crystal & space group & system & functional & remark & electron injection barrier from GaAs at the most stable face (G0W0) [eV] \\
\hline
CsTlO$_2$ & P6$_3$/mmc & (11$\bar{2}$2) face & band alignment in G0W0 (on r²SCAN's bands) & about 1.2 eV more on a face of like energy & 1.76 \\